DFT results

Within MACE-MPA-0+D3(BJ) (machine-learned potential), CuHg2BSe2S2 (P-4) (2 + 2 superlattice) is found to have a volume of 20.6 Å³/atom.

Within GGA-PBEsol, Pb<sub>2</sub>AgCuNi<sub>4</sub> (Pmm2) (1 + 1 superlattice) is found to have a volume of 14.3 Å³/atom.